Calculated properties

When trigonal magnesium zinc oxide (Mg2ZnO3) (space group No. 156) (ε_biax = +0.8% in the (0001) plane) is calculated with PET-OMat-S (machine-learned potential), the mean atomic volume is 12.4 Å³ per atom.